Calculated properties

Within r2SCAN with HSE06 band edges, an Y vacancy defect in La1 O6 Y3 [C2] (4c site (0.25, 0.03, 0.53)) is found to have a number of unpaired electrons (q = +3) of 2, a number of unpaired electrons (q = +2) of 1, a number of unpaired electrons (q = 0) of 1, a number of unpaired electrons (q = -1) of 0.00, a number of unpaired electrons (q = -2) of 1 and a number of unpaired electrons (q = -3) of 0.00.